transition-state theory on optB88-vdW//r2SCAN+rVV10 run on amorphous Si3N4 surface with 4.3 NH2 nm⁻² and 4.3 NH nm⁻², reaction N-H* + Hf(NEtMe)4 → N-Hf(NEtMe)3* + HNEtMe (Hf(NEtMe)4 = tetrakis(ethylmethylamido)hafnium) at a full inhibitor layer of acetylacetone (enol) (bound by Hacac + NH2* → C5H7O2* + NH3; 3.4 per nm²), at a gas pressure of 10 Pa, in a 1.16 nm² simulation cell (remark: not checked against measurements; from a constrained structure, not a true saddle; its edge-sharing tetrahedra may be unusually reactive; one patch of a glass that a learned potential made; the slab has a lower form; with estimated vibrations) finished: lg(k/s⁻¹) for the reaction starting from the adsorbed state, 250 °C = -62.2
transition-state theory on optB88-vdW//r2SCAN+rVV10 run on bare copper(111), reaction HfCp(NMe2)3 → Hf(C5H5)(NMe2)2* + NMe2* (HfCp(NMe2)3 = (cyclopentadienyl)tris(dimethylamido)hafnium) at a full inhibitor layer of ethanol (bound by EtOH → C2H5O* + ½ H2; 4.7 per nm²), less one molecule per cell,, at a gas pressure of 10 Pa, in a 1.48 nm² simulation cell (remark: not checked against measurements; an unconfirmed saddle; includes a rearrangement of the surface; the inhibitors move aside, over an unknown barrier; with estimated vibrations) finished: lg(k/s⁻¹) for the reaction starting from the adsorbed state, 250 °C = 6.4
transition-state theory on rev-vdW-DF2//r2SCAN+rVV10 run on bare ruthenium(0001), reaction Ru(dmbd)(CO)3 → Ru(dmbd)(CO)2* + CO* (Ru(dmbd)(CO)3 = tricarbonyl(2,3-dimethylbutadiene)ruthenium) at a full inhibitor layer of ethanol (bound by EtOH → C2H5O* + ½ H2; 5.7 per nm²), less one molecule per cell,, at a gas pressure of 10 Pa, in a 1.57 nm² simulation cell (remark: not checked against measurements; from a constrained structure, not a true saddle; the inhibitors move aside, over an unknown barrier; the rate leaves out the wait in a deeper state, so may be far too fast; the top may be a constrained point on the way into the layer; with estimated vibrations) finished: lg(k/s⁻¹) for the reaction starting from the adsorbed state, 250 °C = -4.7
transition-state theory on rev-vdW-DF2//r2SCAN+rVV10 run on amorphous SiO2 with 4.1 OH per nm², reaction [C8H11O2Si]* + Ru(tmm)(CO)3 → [C8H11O2Si]Ru(tmm)(CO)2* + CO (Ru(tmm)(CO)3 = tricarbonyl(trimethylenemethane)ruthenium) at a full inhibitor layer of trimethoxy(phenyl)silane (bound by SiPh(OMe)3 + H* → SiC8H11O2* + CH4O; 2.1 per nm²), less one molecule per cell,, 1.45 nm² cell, gas at 10 Pa (remark: not checked against measurements; an unconfirmed saddle; one patch of a glass that a learned potential made; the reference layer relaxed to a lower form; the slab has a lower form; with estimated vibrations) finished: lg(k/s⁻¹) for the reaction starting from the adsorbed state, 250 °C = -10.2
transition-state theory on optB88-vdW//r2SCAN+rVV10 run on clean TiN (100) facet, reaction TiCl4 → TiCl3* + Cl* at a full inhibitor layer of acetylacetone (enol) (bound by Hacac → C5H7O2* + ½ H2; 3.4 per nm²), at a gas pressure of 10 Pa, in a 1.78 nm² simulation cell (remark: not checked against measurements; the adsorbed precursor is ionized, so this holds only at about one per cell; with estimated vibrations) finished: lg(k/s⁻¹) for the reaction starting from the adsorbed state, 250 °C = -3.7
transition-state theory on rev-vdW-DF2//r2SCAN+rVV10 run on non-crystalline HfO2 with 6.7 surface OH groups per square nanometer, reaction O-H* + HfI4 → O-HfI3* + HI at a full inhibitor layer of ethanol (bound by EtOH + OH* → C2H5O* + H2O; 5.9 per nm²), less one molecule per cell,, at a gas pressure of 10 Pa, in a 1.19 nm² simulation cell (remark: not checked against measurements; a lower path may exist; an unconfirmed saddle; one patch of a glass that a learned potential made; with estimated vibrations) finished: lg(k/s⁻¹) for the reaction starting from the adsorbed state, 250 °C = -1.6
transition-state theory on rev-vdW-DF2//r2SCAN+rVV10 run on non-crystalline Al2O3 with 7.2 surface OH groups per square nanometer, reaction [C5H5N]* + Mo(CO)6 → [C5H5N]Mo(CO)5* + CO at a full inhibitor layer of pyridine (bound by pyridine → pyridine*; 0.9 per nm²), at a gas pressure of 10 Pa, in a 1.11 nm² simulation cell (remark: not checked against measurements; from a constrained structure, not a true saddle; one patch of a glass that a learned potential made; the slab has a lower form; with estimated vibrations) finished: lg(k/s⁻¹) for the reaction starting from the adsorbed state, 250 °C = -10.1
transition-state theory on ωB97M-V//r2SCAN+rVV10 run on non-crystalline TiO2 with 4.1 surface OH groups per square nanometer, reaction O-H* + HfCpCl3 → O-HfCl3* + CpH (HfCpCl3 = trichloro(cyclopentadienyl)hafnium), at a gas pressure of 10 Pa, in a 1.46 nm² simulation cell (remark: r2SCAN+rVV10 missed its lab check on sticking probabilities; one patch of a glass that a learned potential made; with estimated vibrations) finished: lg(k/s⁻¹) for the reaction starting from the adsorbed state, 250 °C = -1.3
transition-state theory on rev-vdW-DF2//r2SCAN+rVV10 run on bare molybdenum(110), reaction C5H13O2Si* + H2O → C5H14O3Si + H* at a full inhibitor layer of trimethoxy(propyl)silane (bound by Si(nPr)(OMe)3 → SiC5H13O2* + CH2O* + ½ H2; 2.0 per nm²), at a gas pressure of 10 Pa, in a 1.54 nm² simulation cell (remark: r2SCAN+rVV10 missed its lab check on layers' densities and losses; a higher saddle may lie on the way; a lower path may exist; with estimated vibrations) finished: lg(k/s⁻¹) for the reaction starting from the adsorbed state, 250 °C = -4.5